r²SCAN+rVV10 gives trigonal Mo2WTe6 in P3m1 an electron density-of-states effective mass of 2.2 m₀, a 300 K effective density of conduction-band states N_C of 8.1e+19 cm^-3, an energy offset of the second conduction band from the first of 0.00 eV, a m_h of 0.88 m₀, a density-of-states mass m_d* for holes of 1.6 m₀ and a N_V (300 K) of 5e+19 cm^-3.
r2SCAN predicts that orthorhombic HfBi2F11 in Ibam has a width of the photon-energy range with hyperbolic dispersion of 0.55 eV and an interband ε_2 averaged over 800–2500 nm of 2.6.
r²SCAN+rVV10 gives monoclinic C11H13FO4 in C2 a b-axis hole mass m_h,b of 3.0 m₀ and an effective hole mass along a direction tilted 6° from the normal to the a–b plane of 39 m₀.
r2SCAN gives tetragonal SnRu5Sc2B2 in P4/mbm a mean atoms-in-molecules (AIM) basin volume for Sc of 10.0 Å³, a mean atoms-in-molecules (AIM) basin volume for Ru of 17.2 Å³, a mean atoms-in-molecules (AIM) basin volume for Sn of 16.0 Å³ and a mean atoms-in-molecules (AIM) basin volume for B of 7.9 Å³.